Calculated properties

- Ir4Cu3O12 (iridium copper oxide) (space group Im-3), Au at the Cu position, site fraction 1/6: GGA-PBEsol substitutional energy 1.58 eV
- Ga2 Ge1 In2 Te5 (space group Cm), Pb at the Ga position (site 2 of 2), site fraction 1/6: MS1 (remark: doubtful: it includes the strain energy of another functional's geometry) substitutional energy -0.14 eV
- La6CoZn2 intermetallic (space group P-62m), Cd at the Zn position, site fraction 1/6: GGA-PBEsol substitutional energy -0.15 eV
- Pb5Sn2Se7 (lead tin selenide) (space group P-1), In at the Sn position, site fraction 1/4: HSE (remark: doubtful: it includes the strain energy of another functional's geometry) substitutional energy -0.08 eV
- SrAu2Ge2 (strontium gold germanide) (space group Cmme), Al at the Ge position (4-fold site), site fraction 1/12: r²SCAN substitutional energy -0.60 eV
- L21 TiCu2Al, vanadium at the Ti position, site fraction 1/8: r²SCAN substitutional energy 1.02 eV
- Sc3Te4 (scandium telluride) (space group P-1), I at the Te position (4-fold site), site fraction 1/20: GGA-PBEsol substitutional energy -0.03 eV
- Heusler TiCo2Al, W at the Al position, site fraction 1/8: GGA-PBEsol substitutional energy 2.54 eV
- Zr5In2Sn (space group I4/mcm), Ge substituting for In, 1 in 8: SG4 (remark: doubtful: it includes the strain energy of another functional's geometry) substitutional energy -1.72 eV
- Ti3AuC (titanium gold carbide) (space group Pm-3m), Si at the C position, site fraction 1/8: HSE substitutional energy 5.01 eV
- Sc3IrGa3 intermetallic (space group C2/m), Sn at the Ga position (next to 1 Ga and 3 Ir), site fraction 1/18: PET-OMAD-S (machine-learned potential) substitutional energy 0.29 eV
- As5 Ga6 P1 (space group Pm), Bi at the As position (site 3 of 5), site fraction 1/10: PBEsol+D3 (remark: doubtful: it includes the strain energy of another functional's geometry) substitutional energy 1.17 eV
- C1 S1 Sc2 (space group P63/mmc), As at the S position, site fraction 1/8: r²SCAN substitutional energy 2.89 eV
- MgLa5Sc2 intermetallic (space group I4mm), In at the Mg position, site fraction 1/4: SCAN+rVV10 (remark: doubtful: it includes the strain energy of another functional's geometry) substitutional energy -1.11 eV
- Be2 S1 Te3 Zn2 (space group P-4m2), Cu at the Be position, site fraction 1/8: HSE (remark: doubtful: it includes the strain energy of another functional's geometry) substitutional energy 1.11 eV
- Ag2GeSTe2 (space group Cm), Mg substituting for Ag, 1 in 12: r²SCAN+D3(BJ)-ATM (remark: doubtful: it includes the strain energy of another functional's geometry) substitutional energy -1.75 eV
- Sb1 Se1 Te1 (space group C2/m), Ge at the Sb position, site fraction 1/12: MACE-MPA-0 (machine-learned potential) substitutional energy 0.31 eV
- delta-AuSn (space group P63/mmc), Ni substituting for Au, 1 in 16: PET-OMat-S (machine-learned potential) substitutional energy 0.22 eV
- Sc2RuZn4 intermetallic (space group P4/nmm), Cd at the Zn position, site fraction 1/16: DFT-LDA (remark: doubtful: it includes the strain energy of another functional's geometry) substitutional energy 0.50 eV
- Ni7Au2 (space group P-31m), Pt substituting for Ni (next to 6 Au and 6 Ni), 1 in 21: PET-OMat-S (machine-learned potential) substitutional energy 0.11 eV
- As1 Ga7 P6 (space group Cm), S at the P position (site 4 of 6), site fraction 1/12: GGA-PBEsol (remark: doubtful: it relaxed to a cell whose proportions differ from the given one's by over 8%) substitutional energy 0.48 eV
- Heusler MnCo2Si (space group Fm-3m), Hf at the Co position, site fraction 1/16: r²SCAN substitutional energy 2.20 eV
- BaAuCu intermetallic (space group P-6m2), Zn at the Au position, site fraction 1/8: GGA-PBEsol substitutional energy 0.91 eV
- ε-CoSi, Nb at the Co position, site fraction 1/16: GGA-PBEsol substitutional energy 2.77 eV
- K1 La1 Se4 Si1 (space group P21), Bi at the Si position, site fraction 1/4: PET-OMat-S (machine-learned potential) substitutional energy 2.27 eV
- YSc4In3N8 (yttrium scandium indium nitride) (space group P2/m), Ca at the Sc position (site 2 of 2), site fraction 1/12: r²SCAN+SOC substitutional energy 3.12 eV
- As1 La1 Se1 Sr1 (space group R3m), Bi at the Se position, site fraction 1/7: r²SCAN substitutional energy 3.52 eV
- wolframite-type InVO4 (space group P2/c), Mn at the In position, site fraction 1/4: DFT-LDA (remark: doubtful: it includes the strain energy of another functional's geometry) substitutional energy 0.14 eV
- Li2MgIr intermetallic (space group P-43m), Mn at the Mg position (next to 4 Ir, 4 Li and 6 Mg), site fraction 1/8: PET-OMat-S (machine-learned potential) substitutional energy 0.27 eV
- CaO (calcium oxide), As at the O position, site fraction 1/16: HSE (remark: doubtful: it includes the strain energy of another functional's geometry) substitutional energy 8.36 eV
- Ag3 P1 Se4 (space group Pmn21), Cr at the Ag position (site 2 of 2), site fraction 1/12: WC (remark: doubtful: it includes the strain energy of another functional's geometry) substitutional energy 0.49 eV
- S1 Se2 Te1 W2 (space group P3m1), Br at the Se position (site 2 of 2), site fraction 1/8: rev-vdW-DF2 substitutional energy 1.35 eV